Simulation summary

[SCAN] B6 N5 Sb1 (Cm, No. 8): DOS within ~0.4 eV of EF = 0.146 states/eV per atom
[DFT (r2SCAN)] Hf1 N6 Nb5 (C2/m, No. 12), -3.6% uniaxial strain along [100], other dimensions held: DOS within ~0.4 eV of EF = 0.329 states/eV per atom
[DFT (PBEsol)] Co1 Hg5 O6 (P3m1, No. 156): DOS within ~0.4 eV of EF = 0.310 states/eV per atom, spin polarisation near the Fermi level = -64.87 %, maximum site-projected spin moment = 2.605 μ_B
[DFT (PBEsol)] Fe3 Ga1 Ti2 (P6₃/mmc, No. 194): DOS within ~0.4 eV of EF = 0.754 states/eV per atom, spin polarisation near the Fermi level = 8.70 %, maximum site-projected spin moment = 1.574 μ_B
[DFT (PBE)] h-LuFeO₃ (P6₃cm, No. 185), -2.4% uniaxial strain along [0001] (remark: doubtful): DOS within ~0.4 eV of EF = 0.524 states/eV per atom, spin polarisation near the Fermi level = -14.07 %
[DFT (r2SCAN)] Hf5Ge3 (P63/mcm), -1% biaxial strain in the (10-10) plane: DOS within ~0.4 eV of EF = 0.439 states/eV per atom, E_strain = 3.561 meV atom⁻¹, average in-plane normal stress (+ tensile, − compressive) = -2.959 GPa
[RPBE] C5 W6 (C2/m, No. 12): DOS within ~0.4 eV of EF = 0.335 states/eV per atom
[SCAN] RuGe2 (Cmce): DOS within ~0.4 eV of EF = 0.558 states/eV per atom